Simulation summary

- Bi<sub>2</sub>LaLi<sub>3</sub> (space group P-3m1), start: HSE06: GW (G0W0 from HSE06) calculated band gap 0.4 eV